gas-phase ligand exchange between TaI5 and TiCl4 to form TaClI4 and TiCl3I; transition-state theory with Eckart tunneling on PBE0-D3(BJ)//ωB97X-D3(BJ) (remark: not checked against measurements; overstated, as the saddle lies below the reactants); common logarithm of the high-pressure limiting rate coefficient in cm³ molecule⁻¹ s⁻¹ at 100 °C: -13.2; common logarithm of the high-pressure limiting rate coefficient in cm³ molecule⁻¹ s⁻¹ at 200 °C: -13.8; common logarithm of the high-pressure limiting rate coefficient in cm³ molecule⁻¹ s⁻¹ at 300 °C: -14.1; common logarithm of the high-pressure limiting rate coefficient in cm³ molecule⁻¹ s⁻¹ at 400 °C: -14.3
reaction HfH(cyclo[CCHCHCHCH])(NH)Cl* → HfH(cyclo[CCHCHCHCH])(NH)* + Cl* on Hf/N-terminated HfN(100); optB88-vdW//rev-vdW-DF2 (remark: this method puts whole depositions too far uphill); reaction energy with each species adsorbed separately: 0.02 eV
slab model of the orthorhombic Pca21 Hf0.5Zr0.5O2 (010) surface (free-standing, 3 cation layers), polar axis c, Hf and Zr in alternate planes, bare; r²SCAN+rVV10 (remark: not checked against measurements; it may have no barrier to the lower form; only metastable); magnitude of the vacuum-level offset between the two faces: 0.21 eV
Si(100)-2×1 fully terminated by H–Si–Si–H dimers, reaction Si-H* + Sn(iPr)(NMe2)3 → Si-Sn(iPr)(NMe2)2* + HNMe2 (ligand exchange on a hydrogen-ended surface), 1.18 nm² cell; RPBE//r²SCAN+rVV10 (remark: not checked against measurements); ΔE_ads of the pre-reaction complex (negative when bound): 0.53 eV; reaction energy from separated reactants to separated products: -0.11 eV; E_rxn at the preferred site among those considered (non-interacting reactants to non-interacting products): -0.22 eV; reaction energy from isolated reactants to adsorbed products (before desorption): 1.16 eV
Ti adatom on W(211); DFT-PBEsol; shortest adatom–W bond length at the saddle point of the hop with the lowest activation energy: 2.47 Å; perpendicular height at the transition state for the most favourable hop, referenced to the clean surface's highest atom: 1.21 Å; QTAIM (Bader) charge at the saddle point of the lowest-barrier hop: 0.82 e; absolute value of the Hirshfeld-projected spin moment on the adatom, easiest-hop TS: 0.00 Bohr magnetons
wurtzite GaN (space group P63mc), pair made of Ga-site Be and Ga-site Zn, charge -1, spin 1/2, about C1 symmetry, nucleus: Ga with 4 N at 1.93 to 1.96 Å, 1.96 Å from the atom with the most spin; DD-PBE0 on HSE06 geometries; CQ(⁶⁹Ga): 6.02 MHz; net spin within the atom's Voronoi cell: -0.003 electrons
Al7BN8 (space group Cm), Ce on Al's site, an ordered alloy, on the 4b site with 4 N neighbours at a mean 1.90 Å, with the pure elements as reservoirs; DFT-HSE06 (remark: a hybrid suits this metal reservoir poorly; not checked against measurements); defect formation energy at the valence band maximum (q = -2): 10.83 eV
amorphous HfO2 with 6.7 OH groups/nm², Hf atom (in C6H16HfN2; bonded to 2 N, and to 3 O of the surface) of the adsorbed product of the step O-H* + O-Hf(NEtMe)3* → (O)2Hf(NEtMe)2* + HNEtMe (earlier: Hf(NEtMe)4 binds at O-H and loses NEtMe as HNEtMe), coverage 0.84 per nm²; r²SCAN ΔSCF on r²SCAN+rVV10 geometries (remark: its lab check passed, but had no case like this; one small patch, and a learned potential made the glass; the product may have lower forms; less sure for a transition metal in a compound); ΔBE(Hf 4f7/2) vs. the substrate peak: -0.35 eV; initial-state term of ΔEB(Hf 4f7/2) relative to the substrate line: -0.42 eV; Hf 4f7/2 final-state shift vs. the substrate line: 0.07 eV
argutite (GeO2), Au at an interstitial site, in the lowest form on its migration path; DFT-PBEsol (remark: not checked against measurements); algebraically smallest eigenvalue of Pij, the elastic dipole tensor, in the +1 charge state with EF at the valence-band edge (positive if the crystal expands): 29.6 eV; intermediate principal double-force moment of the defect (elastic dipole, positive = expansive), charge +1, Fermi level at the top of the valence band: 37.5 eV; largest eigenvalue of the defect force-dipole tensor at charge +1, with the Fermi level at the valence band edge (positive when the defect expands the lattice): 38.2 eV
N replacing O near the interface of an amorphous HfO2 layer on amorphous In3GaZn2O8, 0.5 Å into the amorphous HfO2 from interface 1, at a site bonded to 2 Hf + 1 In + 1 Zn; DFT-HSE06 (remark: one site in one model; includes a wider rearrangement of the stack; not converged with the cell's size; this method missed its lab check; includes rebonding); mass-weighted structural difference between the equilibrium geometries in charge states +4 and -1: 36.7 amu^½ Å
a-In-Ga-O (cation ratio In:Ga = 1:2), O atom (neighbours Ga at 1.93 Å (which has 5 O), Ga at 2.04 Å (5 O), In at 2.28 Å (6 O), In at 2.32 Å (6 O)), defect-free, quenched sample 4, 1 eV broadening, energy scale calibrated to ZnO's measured peak; r²SCAN with a full core hole (remark: not checked against measurements; a learned potential made the glass); cross section at the 1st of 3 maxima in the O K-edge NEXAFS spectrum: 1.31 Mb; O K-edge XAS peak cross-section (peak 2 of 3): 0.84 Mb; O K-edge NEXAFS cross section at the 3rd of 3 maxima: 0.39 Mb
inward F diffusion at stepped Ir(211), the most weakly bound atom of an adsorbed layer of 5.5 F atoms/nm² (4 per cell), with the others left on the surface, from its most stable site on the surface to that up to 2.15 Å deep; RPBE on rescaled rev-vdW-DF2 geometries (remark: not checked against measurements; the saddle leads to a state with a displaced host atom); overall energy barrier without zero-point correction: 5.01 eV
otherwise clean GaP(110) surface, reaction H* + H* → H2(g) (recombinative desorption) at two bonded surface atoms (Ga-H and P-H), 1.25 nm² cell; r²SCAN+rVV10 (remark: its k-points omit Γ, so the gap may be too wide); E_LUMO of the reacted slab vs. vacuum (any gas-phase product removed): -3.93 eV
a-In-Ga-O (cation ratio In:Ga = 1:1), In atom (bonded to 6 O and 1 H; to 6 O without the defect; 2.02 Å from the defect) at an O vacancy with one H 3.2 Å away (charge -1; as H on metal; the missing O was bonded to 1 In and 2 Ga; the metals nearest to the vacant site are In at 1.7 Å, Ga at 1.7 Å, Ga at 2.2 Å, Ga at 2.6 Å and Ga at 3.5 Å); LAK on r²SCAN geometries (remark: such values missed their lab check, which had only other elements; a learned potential made the glass; metals trap two of the electrons, and in HSE06 such forms are almost never as stable as charge +1; includes a lasting rearrangement of the glass); ¹¹⁵In C_Q: -90 MHz
Mg substituting for Al at the Σ3 (111)[1-10] symmetric tilt grain boundary in CsCl-type RuAl, 1.62 solute atoms per nm²; r²SCAN + Landauer transport (remark: this method missed its lab check on pure metals' clean boundaries; may not be converged); additional specific resistance due to the solute: -0.12 fΩ m²; Sharvin-corrected specific resistance: 1.38 fΩ m²; average electron reflection coefficient: 65.7 %; G/A (Landauer): 0.4759 ×10¹⁵ S/m²
methyl-terminated OSG (SiCOH) with Me/Si ≈ 0.33 (Si30C10O55H30 cell), reaction Si-O + H2S → Si-SH + H-O of one molecule with one Si-O bond, at one 1.63 Å bond picked for a low product, with the attacked Si bonded to 3 O and 1 C, and the leaving O to 2 Si at an angle of 151° to the bond; rev-vdW-DF2 on r²SCAN+rVV10 geometries (remark: barely checked against measurements; the glass is a bond-switching model; probably about 0.2 eV too low, to judge by coupled cluster on molecules); ΔE‡ (relative to the separated gas molecule and glass): 1.51 eV; activation energy relative to the molecule's lowest-energy state next to the bond: 1.42 eV
TS1 for Ge–Si bond cleavage in GeH2(SiH3)-SiH3 (SiGe cluster model) by aqueous OH⁻, 2 further explicit waters, etchant at 1 mol/L, direct path with no adduct; at this point: Ge-O forms and Ge-Si breaks; ωB97M-V/SMD//B3LYP-D4; Wiberg bond order between the central Ge and the leaving Si: 0.49; intrinsic atomic orbital (IAO) charge on the Ge center: 0.46 e; IAO partial charge of the leaving silicon atom: -0.08 e; Ge-O Wiberg bond order (forming bond): 0.48
beta-Ga2O3 (space group C2/m), Be on Ga's site next to Ca on Ga's site, in its lowest form at each charge; DD-r²SCAN (remark: not checked against measurements); (0/−1) defect level above the top of the valence band: 1.95 eV; pressure dependence of the (0/-1) level above EV, d(ET − EV)/dP: -13 meV/GPa; pressure coefficient of EC − ε(0/-1): 58 meV/GPa
interstitial N2 in amorphous InGaZnO_x (In:Ga:Zn = 4:1:1), mean over sites beside voids; DD-PBE0 (remark: a learned potential made the glass; not checked against measurements; a lower hop is often missed; one hop doesn't show how mobile it is); lowest barrier for an elementary N2 migration step at charge 0: 1.92 eV
a-In–Ga–Zn–O with cation ratio In:Ga:Zn = 1:3:6, O atom (bonded to 4 Zn at 1.93 to 2.20 Å), defect-free, quenched sample 6; DFT-r2SCAN (remark: such values missed their lab check; a learned potential made the glass; the sign means little, as η is near 1); ¹⁷O QCC (C_Q): -1.23 MHz; electric field gradient asymmetry parameter: 0.94
α-cristobalite SiO2(101) with 4.9 single silanols per nm², C atom (bonded to 2 N and C; one of 2 alike) of intact adsorbed bis(N,N'-diisopropylacetamidinato)magnesium, coverage 0.61 per nm²; PBEsol ΔSCF on r²SCAN+rVV10 geometries (remark: not checked against measurements; at best metastable, as a reacted form is lower); core-level C 1s binding-energy shift (relative to C bonded to 2 N and C in gaseous Mg(iPr-amd)2): 0.15 eV
chlorinated rutile TiO2(110), with 2.6 terminal Cl and 2.6 bridging Cl per nm², etch step *TiCl + *O + HF(g) + H2O(g) → *TiCl-F + *O-H + H2O(g) (HF splitting its H-F bond over TiCl and O, with H2O as the proton's relay), 1.15 nm² cell; r²SCAN+rVV10 (remark: includes the strain of a crowded layer; other bonds change too; sensitive to the slab's thickness); ΔZPE of reaction (separated reactants → separated products): 0.10 eV
wurtzite AlN (space group P63mc), pair made of N-site O and Al-site Zr, charge 0, spin 1, about Cs symmetry, nucleus: Zr with 4 N at 2.10 to 2.69 Å and 1 O at 2.21 Å, part of the defect and with the most spin; DFT-HSE06 (remark: hardly checked against measurements for such a metal; the ground state is unsure; much of the isotropic part may be the PAW potential's error; the isotropic part is numerically unsure by about 3 MHz; the orbital term is left out, and may be large; the isotropic part lacks core polarization); smallest-magnitude principal value of the ⁹¹Zr hyperfine tensor: 34.4 MHz; ⁹¹Zr principal hyperfine coupling constant of intermediate magnitude: 54.9 MHz; ⁹¹Zr principal hyperfine coupling constant of largest magnitude: 56.0 MHz
gaseous Ir(acac)(cod), name: (acetylacetonato)(1,5-cyclooctadiene)iridium; G0W0@ωB97X-D3(BJ)//ωB97X-D3(BJ) (remark: not checked against measurements); vertical ionization energy from occupied level 31 (counted from the HOMO, degenerate levels as one): 21.1 eV; vertical ionization energy from occupied level 32 (counted from the HOMO, degenerate levels as one): 21.8 eV; vertical ionization energy from occupied level 33 (counted from the HOMO, degenerate levels as one): 22.6 eV; vertical ionization energy from occupied level 34 (counted from the HOMO, degenerate levels as one): 24.0 eV; vertical ionization energy from occupied level 35 (counted from the HOMO, degenerate levels as one): 24.6 eV; vertical ionization energy from occupied level 36 (counted from the HOMO, degenerate levels as one): 25.6 eV